DFT results

Ca3PBr3 (Pm-3m) (-1.5% uniaxial strain along [001]) was studied in r2SCAN (remark: without LO-TO splitting), where its highest zone-center phonon frequency equals 250 cm⁻¹.

the potassium niobium oxide KNbO3 (R-3, no. 148) was studied in DD-r²SCANH, where its calculated band gap equals 6.85 eV.

Within HISS+SOC, KCdSbCl6 (P312, no. 149) ((0001) biaxial strain, ε∥ = -3%, ε⊥ = 0) (remark: without LO-TO splitting) is found to have a highest zone-center phonon frequency of 266 cm⁻¹.

Within rVV10, As2OS2 (P1, no. 1) is found to have a mean electron effective mass of 0.30 electron masses.